SrSn2 (P6/mmm) by r2SCAN meta-GGA => formation enthalpy -0.47 eV per atom
NaPF₄ (No. 63) by GGA-PBEsol => electron band mass 1.45 m0
Sn₄PbTe₅ (No. 139), +1% biaxial strain in the (100) plane by GGA-PBEsol => strain energy 1.779 meV atom⁻¹, half-trace of the in-plane stress tensor (compression negative) 0.894 GPa
NiCuAl2 (P4/mmm) by revPBE => lowest zone-center optical phonon frequency (negative if imaginary) 153.4 cm-1
RuWO₄ (No. 65) by GGA-PBEsol => density of electronic states g(E) within roughly 0.2 eV on either side of the Fermi level 0.467 states/eV per atom
VScGe₄ (No. 22) by SevenNet-0 (machine-learned potential) => average volume per atom 16.5 Å³/atom
A15 Ta₃Ge by GGA-PBEsol => density of electronic states g(E) within roughly 0.2 eV on either side of the Fermi level 1.095 states/eV per atom
FeMgO₂ (No. 47) by GGA-PBE => average volume per atom 9.9 Å³/atom
CuPt-ordered In₀.₅Ga₀.₅P (No. 160) by HSE06@PBE => theoretical energy gap 1.24 eV [measured: band gap 1.85 eV (CuPt-ordered, 298 K, ordered alloy, smallest gap observed)]
GaAlN2 (Pmc21), -3% uniaxial strain along [010], other dimensions held by GGA-PBE => theoretical energy gap 2.98 eV
Ta5NbRu6 (C2/m) by r2SCAN meta-GGA => formation enthalpy -0.34 eV per atom
W₃Se₅S, isolated sheet, +2% biaxial strain in its plane by HSE06@PBE (remark: doubtful) => electron affinity χ 3.32 eV
SnSiGe2 (P3m1) by GGA-PBEsol => formation enthalpy 0.10 eV per atom
Cd₄GeSiO₈ (No. 82) by MACE-MPA-0 (machine-learned potential) => bulk modulus B0 85 GPa
BSb (F-43m) by GGA-PBE => theoretical lowest direct band-gap energy E_dir 2.472 eV
MnCd₃As₂I₂ (No. 156), no spin by GGA-PBEsol => density of electronic states g(E) within roughly 0.4 eV on either side of the Fermi level 0.798 states/eV per atom, E − EFM (FM-initialized reference) 1829 meV per Mn atom
ZnCaO₂ (No. 166) by rigid-ion Morse (force field) (remark: without LO-TO splitting) => highest-frequency Γ mode without LO–TO splitting 653 cm-1
AlSc₂As₃ (No. 187) by PBE+rVV10L => theoretical energy gap 0.00 eV
Ga₄PAs₂Sb (No. 160) by PET-MAD-S 1.6 (machine-learned potential) => C44 35.98 GPa, VRH Poisson's ratio 0.237, empirical Vickers hardness estimate 5.981 GPa, longitudinal sound velocity vl (polycrystalline) 4.741 km s⁻¹, shear sound speed (polycrystalline) 2.783 km s⁻¹, elastic Debye temperature θD 320.2 K
NiZrSi₂ (No. 25) by GGA-PBE => density of electronic states g(E) within roughly 0.4 eV on either side of the Fermi level 0.412 states/eV per atom
NbS₂Cl₂ (No. 12) by PBE+D3(BJ) => theoretical energy gap 1.31 eV [measured: band gap 1.89 eV (single crystal, 298 K, indirect, optical absorption)]
AuGaS₃ (No. 15), on the lattice of InAuS3 by GGA-PBE => theoretical lowest direct band-gap energy E_dir 0.798 eV
Sn₂W₂S₅Te₃ (No. 156) by LAK => density of electronic states g(E) within roughly 0.4 eV on either side of the Fermi level 0.217 states/eV per atom
Sb₃AlAs₄ (No. 25) by HSE06+D3(BJ) => theoretical energy gap 0.00 eV